Calculated properties

Compound & Symmetry & Functional & Result \\
\hline
AgAlP2Se6 & C2 & r2SCAN+rVV10 & EFG tensor eigenvalue V$_{zz}$ for P -0.099 ×10²¹ V/m²; P quadrupolar asymmetry parameter η$_{Q}$ 0.86 \\
Y$_{2}$Ni$_{4}$PdAs$_{3}$ & #115 & r²SCAN & EFG tensor eigenvalue V$_{zz}$ for Y -1.35 ×10²¹ V/m²; Y quadrupolar asymmetry parameter η$_{Q}$ 0.12 \\
Ti$_{4}$Zn$_{2}$CN & #164 & r²SCAN & EFG tensor eigenvalue V$_{zz}$ for Zn -10.4 ×10²¹ V/m²; Zn quadrupolar asymmetry parameter η$_{Q}$ 0.00; absolute value of eQV_zz/h at the zinc nucleus 30.6 MHz; highest NQR transition frequency for Zn 9.17 MHz; EFG tensor eigenvalue V$_{zz}$ for C 0.22 ×10²¹ V/m²; C quadrupolar asymmetry parameter η$_{Q}$ 0.00 \\
Sr2Pt7O18 & P-1 & r²SCAN & EFG tensor eigenvalue V$_{zz}$ for Sr -3.52 ×10²¹ V/m²; Sr quadrupolar asymmetry parameter η$_{Q}$ 0.96; absolute value of eQV_zz/h at the strontium nucleus 25.9 MHz; highest NQR transition frequency for Sr 3.98 MHz \\
ordered Rb$_{0.75}$Na$_{0.25}$F & #139 & r²SCAN & EFG tensor eigenvalue V$_{zz}$ for Na -2.06 ×10²¹ V/m²; Na quadrupolar asymmetry parameter η$_{Q}$ 0.00; absolute value of eQV_zz/h at the sodium nucleus 5.19 MHz; highest NQR transition frequency for Na 2.59 MHz \\
Ti5Pd6Sn & Immm & r²SCAN & EFG tensor eigenvalue V$_{zz}$ for Sn 9.70 ×10²¹ V/m²; Sn quadrupolar asymmetry parameter η$_{Q}$ 0.21 \\
ordered Mg$_{0.5}$Zn$_{0.5}$Ag$_{3}$ & #123 & r²SCAN & EFG tensor eigenvalue V$_{zz}$ for Mg -0.07 ×10²¹ V/m²; Mg quadrupolar asymmetry parameter η$_{Q}$ 0.00; absolute value of eQV_zz/h at the magnesium nucleus 0.315 MHz; highest NQR transition frequency for Mg 0.094 MHz; EFG tensor eigenvalue V$_{zz}$ for Zn 0.13 ×10²¹ V/m²; Zn quadrupolar asymmetry parameter η$_{Q}$ 0.00 \\
ZrNiB$_{4}$ & #65 & r²SCAN & EFG tensor eigenvalue V$_{zz}$ for Zr -0.49 ×10²¹ V/m²; Zr quadrupolar asymmetry parameter η$_{Q}$ 0.63; absolute value of eQV_zz/h at the zirconium nucleus 2.07 MHz; highest NQR transition frequency for Zr 0.583 MHz; EFG tensor eigenvalue V$_{zz}$ for Ni 3.33 ×10²¹ V/m²; Ni quadrupolar asymmetry parameter η$_{Q}$ 0.13 \\
C$_{12}$H$_{20}$Cl$_{2}$CuN$_{4}$O$_{12}$ & #2 & r2SCAN+rVV10 & EFG tensor eigenvalue V$_{zz}$ for Cu -9.61 ×10²¹ V/m²; Cu quadrupolar asymmetry parameter η$_{Q}$ 0.04; absolute value of eQV_zz/h at the copper nucleus 51.1 MHz; highest NQR transition frequency for Cu 25.6 MHz; EFG tensor eigenvalue V$_{zz}$ for Cl 0.76 ×10²¹ V/m²; Cl quadrupolar asymmetry parameter η$_{Q}$ 0.19 \\
BaMnIrO$_{6}$ & #149 & r2SCAN+U & EFG tensor eigenvalue V$_{zz}$ for Ba -13.5 ×10²¹ V/m²; Ba quadrupolar asymmetry parameter η$_{Q}$ 0.00; absolute value of eQV_zz/h at the barium nucleus 77.3 MHz; highest NQR transition frequency for Ba 38.7 MHz; EFG tensor eigenvalue V$_{zz}$ for Mn 1.34 ×10²¹ V/m²; Mn quadrupolar asymmetry parameter η$_{Q}$ 0.00 \\
NiMnO$_{2}$(OH) & #36 & r2SCAN+U & EFG tensor eigenvalue V$_{zz}$ for Ni -3.09 ×10²¹ V/m²; Ni quadrupolar asymmetry parameter η$_{Q}$ 0.06; absolute value of eQV_zz/h at the nickel nucleus 12.1 MHz; highest NQR transition frequency for Ni 6.05 MHz; EFG tensor eigenvalue V$_{zz}$ for Mn -2.60 ×10²¹ V/m²; Mn quadrupolar asymmetry parameter η$_{Q}$ 0.30 \\
Ca$_{4}$InGe & #15 & r²SCAN & EFG tensor eigenvalue V$_{zz}$ for In -9.47 ×10²¹ V/m²; In quadrupolar asymmetry parameter η$_{Q}$ 0.99; absolute value of eQV_zz/h at the indium nucleus 177 MHz; highest NQR transition frequency for In 27.0 MHz; EFG tensor eigenvalue V$_{zz}$ for Ge 16.6 ×10²¹ V/m²; Ge quadrupolar asymmetry parameter η$_{Q}$ 0.13 \\
Na$_{3}$Ca$_{3}$OsO$_{8}$ & #166 & r²SCAN & EFG tensor eigenvalue V$_{zz}$ for Na 1.16 ×10²¹ V/m²; Na quadrupolar asymmetry parameter η$_{Q}$ 0.74; absolute value of eQV_zz/h at the sodium nucleus 2.93 MHz; highest NQR transition frequency for Na 1.59 MHz; EFG tensor eigenvalue V$_{zz}$ for Ca -6.09 ×10²¹ V/m²; Ca quadrupolar asymmetry parameter η$_{Q}$ 0.79 \\
CsVO$_{2}$(SO$_{4}$) & #57 & r²SCAN & EFG tensor eigenvalue V$_{zz}$ for Cs -5.56 ×10²¹ V/m²; Cs quadrupolar asymmetry parameter η$_{Q}$ 0.13; absolute value of eQV_zz/h at the cesium nucleus 0.462 MHz; highest NQR transition frequency for Cs 0.099 MHz; EFG tensor eigenvalue V$_{zz}$ for V -6.48 ×10²¹ V/m²; V quadrupolar asymmetry parameter η$_{Q}$ 0.95 \\
EuFe$_{2}$P$_{2}$ & #139 & r²SCAN & EFG tensor eigenvalue V$_{zz}$ for P 1.31 ×10²¹ V/m²; P quadrupolar asymmetry parameter η$_{Q}$ 0.95 \\
Ag$_{4}$OF$_{2}$ & #139 & r²SCAN & EFG tensor eigenvalue V$_{zz}$ for O 2.24 ×10²¹ V/m²; O quadrupolar asymmetry parameter η$_{Q}$ 0.00; absolute value of eQV_zz/h at the oxygen nucleus 1.38 MHz; highest NQR transition frequency for O 0.415 MHz; EFG tensor eigenvalue V$_{zz}$ for F 7.75 ×10²¹ V/m²; F quadrupolar asymmetry parameter η$_{Q}$ 0.00 \\